| compound | symmetry | system | theory | result |
|---|---|---|---|---|
| BiYSe3 | P2_1/m | 600 K | r2SCAN+rVV10 | 50% thermal conductivity accumulation frequency 24 cm^-1; 90% thermal conductivity accumulation frequency 103 cm^-1 |
| PbS | Pnma | electrons | PBEsol on HSE06 bands+SOC | drift mobility μ_d at T = 300 K 110 cm2/V·s; 300 K thermoelectric weighted mobility (μ_W) 45 cm2/V·s; diffusion coefficient D at 300 K 2.8 cm²/s; transport lifetime τ_tr at 300 K 21 fs; conductivity effective mass at 300 K 0.33 m0; DOS effective mass including valley degeneracy at 300 K 0.54 m0 |
| InTaF6 | P1 | - | r2SCAN | n for E ∥ (θ = 40° from z, φ = −129° from x) 1.630; n for E ∥ (θ = 88° from z, φ = 139° from x) 1.632; n for E ∥ (θ = 50° from z, φ = 48° from x) 1.660 |
| V4SrNa2O12 | P4/nbm | - | r2SCAN | ω_LO,max 1014 cm^-1 |
| Cd4Te2SeS | I-42m | - | r2SCAN+rVV10 | E_f -0.6 eV/atom |
| K3Ge(OH)S3·H2O | P-1 | - | r2SCAN | ω_LO,max 3372 cm^-1 |
| Al3Co3Si4 | Im-3m | - | r2SCAN | rms vibrational amplitude of cobalt along a single axis at T = 298 K 0.060 angstrom; rms vibrational amplitude of aluminum along a single axis at T = 298 K 0.089 angstrom; rms vibrational amplitude of silicon along a single axis at T = 298 K 0.073 angstrom |
| rock-salt YN | Fm-3m | at 300 K | r2SCAN | third- to second-order force ratio F_3/F_2 in percent at classical thermal displacements 11; 4ph percentage of the scattering rate of heat-carrying modes 8; percentage of lattice thermal conductivity from wave-like tunnelling 1 |
| WO5P | P2_12_12_1 | - | HSE06 | high-frequency dielectric constant 4.18; n 2.04; optical birefringence 0.337; electronic zero-frequency reflectivity R(0) 0.118; electronic polarizability α_e 11.9 Å³ per formula unit |
| NiPtO3 | R-3 | - | r2SCAN+U and HSE06 | ε(0) 9 |
| AlLa3Te6 | Cmc2_1 | - | r2SCAN+rVV10 and r2SCAN | elastic constant C44 13.3 GPa; elastic constant C55 16.5 GPa; elastic constant C66 17.8 GPa |
| Cr5CuSe8 | F-43m | - | r2SCAN | lattice vibrational free energy at 50 K 31 meV/atom; lattice vibrational free energy at 100 K 28 meV/atom; lattice vibrational free energy at 200 K 9 meV/atom; lattice vibrational free energy at 298 K -20 meV/atom; lattice vibrational free energy at 600 K -153 meV/atom; lattice vibrational free energy at 1000 K -388 meV/atom |
| Co2Mn | P-3m1 | - | r2SCAN | phonon cut-off frequency ν_max 351 cm^-1; average phonon wavenumber 213 cm^-1; Debye temperature from the first moment of the phonon density of states 408 K; largest frequency gap in the phonon band structure 0 cm^-1; energy of zero-point lattice vibrations 39.6 meV/atom; specific heat at constant volume at 298 K 0.395 J g⁻¹ K⁻¹ |
| ordered Mg0.2Cd0.8Se | I-4 | p-type conduction | HSE06+SOC | Seebeck coefficient S at T = 600 K and doping concentration 1e+18 cm⁻³ 622 μV K⁻¹; Seebeck coefficient S at T = 600 K and doping concentration 1e+19 cm⁻³ 425 μV K⁻¹; Seebeck coefficient S at T = 600 K and doping concentration 1e+20 cm⁻³ 235 μV K⁻¹; Seebeck coefficient S at T = 600 K and doping concentration 1e+21 cm⁻³ 93 μV K⁻¹ |
| Ga4InCuTe8 | P-42m | 600 K | r2SCAN+rVV10 | phonon thermal conductivity 2.1 W/(m·K); phonon thermal conductivity of the isotopically pure crystal 2.1 W/(m·K); lattice thermal conductivity including grain-boundary scattering (100 nm grains) 1.5 W/(m·K); thermal diffusivity α (lattice only) 1.5 mm²/s; isochoric volumetric heat capacity 1.34 MJ/(m³ K); heat-capacity-weighted anharmonic linewidth (% of frequency) 3.1 |
| AlRhRuTi | F-43m | p-type conduction | HSE06+SOC | maximum PF/τ at 300 K 8.9 ×10¹⁰ W/(m K² s); maximum PF/τ at 600 K 27 ×10¹⁰ W/(m K² s); maximum PF/τ at 900 K 51 ×10¹⁰ W/(m K² s) |